First-principles data

Formula, System, Method, Work function Φ [eV]
BiSbSe₃, "neutral missing Sb atom in a sheet, 35-atom simulation cell", r²SCAN, 5.86
3R-CuInO₂ (101̄0) surface, t_film = 4.8 Å, LDA, 5.75